| Crystal | Space group | Method | Result |
|---|---|---|---|
| Sc7C2Sb3 | #65 | r2SCAN | average atomic basin volume of scandium from Bader analysis 12.1 Å^3; average atomic basin volume of carbon from Bader analysis 17.1 Å^3; average atomic basin volume of antimony from Bader analysis 38.5 Å^3 |
| Na5NdW4O16 | I41/a | r2SCAN | average atomic basin volume of sodium from Bader analysis 9.0 Å^3; average atomic basin volume of neodymium from Bader analysis 15.6 Å^3; average atomic basin volume of tungsten from Bader analysis 10.8 Å^3; average atomic basin volume of oxygen from Bader analysis 17.0 Å^3 |